Formula  Space group  System  Functional  Remark  Result
amorphous oxide with a metal composition of In:Ga:Zn = 5:1:6  -  O atom (neighbours Zn at 1.91 Å (which has 4 O), Zn at 1.91 Å (4 O), In at 2.04 Å (5 O)), defect-free, quenched sample 3  HSE06 ΔSCF on r2SCAN geometries  not checked against measurements; a learned potential made the glass  O 1s XPS binding energy shift vs. the mean over O atoms in the defect-free film -0.02 eV
OH-terminated SiO2(101) (α-cristobalite, single silanols, 4.9 OH nm⁻²)  -  etch step (*O)3HfF + HCl(g) → (*O)2HfClF···*OH (HCl adding across the Hf-O back bond; Hf in place of the reacting Si atom), 1.63 nm² cell  rev-vdW-DF2//r2SCAN+rVV10  r2SCAN+rVV10 missed its lab check on barriers  saddle-point energy relative to the separated-reactant asymptote -0.20 eV; reverse barrier 0.39 eV
gaseous SiH3Cl  -  name: chlorosilane  PBE0-D3(BJ)//ωB97X-D3(BJ)  not checked against measurements; the ion is at best metastable  VDE of the anion 1.89 eV
ordered Hf0.5Zr0.5O2  P-1  H_i defect, an ordered alloy  hybrid DFT (HSE06)  a lower state may be missing  most positive stable charge 1 e; lowest stable defect charge state -1 e
a-HfO2 (initially 6.7 OH/nm²) with 5.0 OH/nm² replaced by Br  -  reaction OH(surface) + HBr(g) → Br(surface) + H2O(g), 1.20 nm² cell  rev-vdW-DF2//r2SCAN+rVV10  not checked against measurements; a rebuilt layer, which a real surface needn't reach; one patch of a glass that a learned potential made  ΔEr averaged over coverage from 0 to this value -0.23 eV; mean energy of reaction for raising the coverage from 3.3 per nm² to this value 0.12 eV
Y in place of Hf paired with a vacancy of O at the 180° domain wall on (010) in polar orthorhombic (Pca21) Hf0.5Zr0.5O2  -  with the tetragonal pattern reversed and the polar layers in register, which is locally Pbca, cations ordered in planes that alternate along c, charge +1, defect at (0, 0, 0) and (-0.25, -0.25, -0.25) of the non-polar parent's cell, 3-fold O site, one defect per 53 Å² of wall, wall moving with oxygen crossing the cation plane  HSE06 on r2SCAN+rVV10 geometries  not checked against measurements  ΔE‡ for motion of the undefected domain wall, same area of wall 0.849 eV
a-InGaZnO4 obtained at a quenching rate of 3 K ps⁻¹  -  In atom (neighbours O at 2.08, 2.10, 2.11, 2.13 and 2.32 Å; nearest metal Ga at 3.14 Å; 3.81 Å from the defect) at an O vacancy (charge +1; the missing O was bonded to 1 In, 1 Ga and 2 Zn; nearest metals Ga at 1.6 Å, In at 2.1 Å, Zn at 2.5 Å, Zn at 2.5 Å and Zn at 3.7 Å)  DFT (r2SCAN)  not checked against measurements; a learned potential made the glass; this method's Ga and In couplings were 30 to 70% too small in two measured radicals; the isotropic part lacks core polarization; this form is never the stable one in HSE06  isotropic hyperfine parameter a for In-115 126 MHz; ¹¹⁵In hyperfine interaction along the principal axis of weakest coupling 125 MHz; ¹¹⁵In hyperfine interaction along the principal axis of second-strongest coupling 125 MHz; largest-magnitude principal value of the ¹¹⁵In hyperfine tensor 129 MHz
neutral Br atom interacting with a neutral Lu atom in vacuum  -  lowest electronic state found, relative to the separate atoms  scalar-relativistic LDA  not checked against measurements  two-body interaction energy at 0.35 Å separation 8528.0 eV; two-body interaction energy at 0.4 Å separation 5786.3 eV; two-body interaction energy at 0.45 Å separation 4066.0 eV; two-body interaction energy at 0.5 Å separation 2926.2 eV; two-body interaction energy at 0.6 Å separation 1544.5 eV; two-body interaction energy at 0.7 Å separation 853.4 eV
hafnium-doped wurtzite GaN (6.25% of the cation sites) with 2.08% compensating cation vacancies  -  stress-free, one quasi-random Ga44Hf3N48 cell, uniform polarization reversal through the layered hexagonal structure  r2SCAN+rVV10  this method missed its lab check; real films switch at far lower fields  intrinsic coercive field from the maximum slope of the switching path, forward 32.1 MV/cm; Ec,int from the path's maximum slope, backward direction 32.1 MV/cm
one Cs atom on free-standing pristine monolayer 1T-HfS2  -  -  rev-vdW-DF2 on r2SCAN+rVV10 geometries  not checked against measurements; may not be converged  cross-layer diffusion barrier starting at the landing site 7.94 eV
CHCN on N/Ti-terminated TiN(100)  -  -  rev-vdW-DF2  this method missed its lab check  E_f [CH4(g)/NH3(g)/H2(g) reference] 3.58 eV
InGaZnO4 (R3m) containing 3.1×10²¹ cm⁻³ of Ce_Ga defects (25% of Ga sites)  -  crystal with Ga and Zn in separate layers, periodic array of neutral dopants, at the undoped r2SCAN lattice, no spin-orbit coupling  DFT (r2SCAN)  not checked against measurements; its carriers are neither clearly free nor bound  mean energy of the lowest minority-spin Ce f level in the conduction band (above the valence band edge) 3.87 eV; bottom of the lowest minority-spin Ce f level in the conduction band (above the valence band edge) 3.55 eV; top of the lowest minority-spin Ce f level in the conduction band (above the valence band edge) 3.95 eV; filling of the lowest minority-spin Ce f level in the conduction band 0.0 %; share on Ce of the lowest minority-spin Ce f level in the conduction band 76 %
Cu  Fm-3m  F-O pair (F on Cu's site and interstitial O), 108-site supercell, 2.73 Å apart, sharing 2 host neighbours, O beside 6 Cu  DFT (r2SCAN)  -  nearest O–Cu separation 1.93 Å
clean Si(100)-p(2×2) with buckled dimers  -  intact adsorbed COS, coverage 0.85 per nm²  r2SCAN on r2SCAN+rVV10 geometries  partly dissociated, with a bond stretched by over 18%  adsorbate-induced vacuum level shift relative to the adsorbate-free surface 0.48 eV
bare Ge(100), with buckled dimers (p(2×2))  -  C atom (bonded to 3 H and C) of intact adsorbed acetic acid, coverage 0.78 per nm²  r2SCAN ΔSCF on r2SCAN+rVV10 geometries  less sure, as electrons probably drifted into a level that the hole pulls down  EB(C 1s) (adsorbate-free surface E_vac = 0, calibrated to one experimental line) 291.15 eV
substrate-free ZrO2 film 8 cation layers thick, cut parallel to the (110) plane of the cubic Fm-3m crystal  -  with 3 H2O taken up on each face per 36 Å² cell  r2SCAN on r2SCAN+rVV10 geometries  not checked against measurements; the film left that phase as it relaxed, and what it became depends on the search  slab energy in excess of the bulk crystal and free H2O at 0 K, divided by the total area of both surfaces -0.565 J/m^2; energy with respect to the bulk monoclinic (P21/c) phase and isolated H2O at 0 K 6.7 meV per cation
the gas-phase reaction [CaH2]2 → 2 CaH2  -  -  a collision-limit estimate on CCSD(T)//PBE0-D3(BJ)  not checked against measurements  upper-limit estimate of log10(k∞ / s⁻¹) at T = 200 °C -6.8; upper-limit estimate of log10(k∞ / s⁻¹) at T = 300 °C -2.6; upper-limit estimate of log10(k∞ / s⁻¹) at T = 400 °C 0.4
bilayer of WSSe (S-W-Se from the bottom) in AbA BcB stacking  -  sites lettered from the bottom, anions in capitals  optB86b-vdW  not checked against measurements  theoretical band gap Eg 1.09 eV
neutral N atom interacting with a neutral Ar atom in vacuum  -  lowest electronic state found, relative to the separate atoms  scalar-relativistic PBE0  not checked against measurements  two-body interaction energy at 0.8 Å separation 74.74 eV; two-body interaction energy at 0.9 Å separation 43.41 eV; two-body interaction energy at 1 Å separation 25.66 eV; two-body interaction energy at 1.1 Å separation 15.65 eV; two-body interaction energy at 1.2 Å separation 9.998 eV; two-body interaction energy at 1.3 Å separation 6.798 eV
molybdenum (Mo)  Im-3m  freestanding 0.89 nm (110) film, 4 atomic layers, 300 K, current along [1-1-1]  RPBE on rescaled r2SCAN geometries  not checked against measurements  ballistic conductance per unit width 18.8 G₀/nm; ballistic Landauer conductance per cross-sectional area G/A 1.62 ×10¹⁵ S/m²; per-area ballistic conductance ratio (G/A)/(G/A)_bulk 1.33; σ/σ_bulk (same constant τ) 1.07
the reaction Ru(C2H5)Cp(CO)2* → Ru(C2H4)Cp(CO)2* + H* on Ru(0001) precovered with 5.0 O per nm²  -  1.59 nm² cell  harmonic transition-state theory on r2SCAN+rVV10//rev-vdW-DF2  the same calculation in rev-vdW-DF2 missed its lab check on clean surfaces' barriers; may be too fast, as any rise to the separated fragments isn't counted  log10(kf/s⁻¹) at 200 °C 4.8; log10(kf/s⁻¹) at 300 °C 6.1; log10(kf/s⁻¹) at 400 °C 6.9; log₁₀ of the reaction probability per gas-surface collision at 300 °C, without blocking by the layer 0.0
NH2⁻ formation from gaseous Rh(NH2)3 by electron-induced ion-pair dissociation, leaving Rh(NH2)2⁺  -  -  B2GP-PLYP-D3(BJ)//ωB97X-D3(BJ)  not checked against measurements; a ground state's spin is unsure  thermodynamic threshold energy at 0 K 10.35 eV
neutral Be atom interacting with a neutral Ru atom in vacuum  -  lowest electronic state found, classical scattering by the repulsive part of the potential, by centre-of-mass energy  scalar-relativistic MP2  not checked against measurements  transport cross-section σtr at E = 100 eV 2.13 Å²; transport cross-section σtr at E = 300 eV 1.18 Å²; transport cross-section σtr at E = 1000 eV 0.533 Å²; transport cross-section σtr at E = 3000 eV 0.223 Å²
gas-phase reaction AlH(CH3)I → AlH(CH3) + I  -  -  optB88-vdW//PBE0-D3(BJ)  not checked against measurements  molar enthalpy of reaction at 298 K 338.8 kJ/mol
β-silicon nitride  -  O_i-O_N complex, charge 0, spin 1/2, on the N site with 3 Si at a mean 1.73 Å, about Cs symmetry, nucleus: O with 2 Si at 1.65 Å, part of the defect, 4.56 Å from the atom with the most spin  PBEsol on HSE06 geometries  -  isotropic part of the ¹⁷O hyperfine tensor -0.07 MHz; ¹⁷O dipolar hyperfine coupling T (A∥ = a_iso + 2T) -0.14 MHz; ¹⁷O quadrupole coupling constant -5.23 MHz; net spin within the atom's Voronoi cell 0.000 electrons
pseudomorphically strained Re thin film on an adsorbate-free cubic TaN(100) substrate  -  1 monolayer  r2SCAN+rVV10  depends on the slab's thickness, as the crystal is unstable; includes a change of the substrate itself; a soft, vacancy-free slab, unlike the real crystal; the slab's layers can slide, which moves energies by 0.2 eV  electronic work function (EWF) 4.49 eV; shortest adlayer–N(substrate) interatomic distance, first adlayer 2.05 Å; average Bader charge of the first-layer atoms -0.16 e; unsigned Hirshfeld spin moment per atom in the outermost layer 0.00 μB; first moment of the top layer's d-projected DOS relative to EF -0.48 eV
aqueous reaction CH3COOH + Ga(OH)2(NHGa(OH)2(H2O))(H2O) → Ga(OH)2(OC(O)(CH3))(H2O) + Ga(OH)2(NH2)(H2O)  -  undissociated molecules at 1 mol/L in pure water, no explicit solvent  r2SCAN-D4/SMD//B3LYP-D4  checked against only a few measurements  reaction Gibbs energy ΔrG at 25 °C -26.6 kJ/mol
amorphous Al2O3 with 7.2 OH per nm²  -  reaction [C2H5O]* + MoO2Cl2 → Cl* + [C2H5O]MoO2Cl at a full inhibitor layer of ethanol (bound by EtOH + OH* → C2H5O* + H2O; 5.4 per nm²), 1.11 nm² cell, gas at 10 Pa  transition-state theory on r2SCAN+rVV10  not checked against measurements; an unconfirmed saddle; one patch of a glass that a learned potential made; the slab has a lower form; with estimated vibrations  Arrhenius activation energy referenced to the adsorbed state at 400 °C 0.46 eV; log10 of the prefactor of the reaction from the adsorbed state in s⁻¹ at 400 °C 13.2; log10(k/s⁻¹) from the adsorbed state at 400 °C 9.8; lg(k_rev/s⁻¹), T = 400 °C 10.7; log10 of the fraction of impinging molecules that react at 400 °C -1.8
Pt  Fm-3m  Sc on Pt's site at the intrinsic stacking fault on (111)  DFT (r2SCAN)  -  Q_Bader(Sc), site nearest the fault plane 1.71 e; dNN(Sc), site closest to fault plane 2.779 Å; Bader charge on Sc in the bulk-like region far from the fault 1.70 e; shortest bond length of Sc in the bulk-like region away from the fault 2.772 Å; relaxation volume at a bulk-like site far from the fault plane 2.0 Å^3
a-SiO2 with OH:Si = 1:6 (Si36O75H6 cell)  -  one CO molecule, at one cell's bottleneck, in a ring of 6 Si and 6 O atoms, centred 1.93 Å from the nearest atom of the undisturbed glass, closest contact C to O 2.47 Å  PBE0-D3(BJ) on r2SCAN+rVV10 geometries  not checked against measurements; the glass is a bond-switching model  percolation barrier for permeation through the glass, measured from the free gas 1.46 eV; migration energy Em (deepest site to the peak of the lowest-barrier path across the glass) 1.79 eV
the aqueous cleavage of the Si-O bond of SiF3-OSi(CH3)3 (a cluster model of a silylated oxide or low-k film) by HF2⁻  -  3 further explicit waters, etchant at 1 mol/L, associative path  ωB97M-V/C-PCM//B3LYP-D4  this method missed its lab check; the change with temperature is unreliable; rough, as its top isn't a saddle  log10 of the pseudo-first-order Eyring rate constant per bond in s⁻¹ at 80 °C and 1 mol/L etchant 5.1
gaseous MgMe⁻  -  singlet, anion of: methylmagnesium  ωB97X-D3(BJ)  -  Mg–C distance 2.184 Å